C3 In3 Ti1 (space group P6_3/mmc, #194)
functional: PET-OMat-S (machine-learned potential)
lowest optical phonon frequency at Γ (imaginary shown as negative): -296.1 cm^-1

Hf3ZrO8 (space group P-4m2), -3% biaxial strain in the (001) plane
functional: SevenNet-l3i5 (machine-learned potential)
strain energy per atom: 35.25 meV/atom
avg. in-plane stress (+ = tension): -16.79 GPa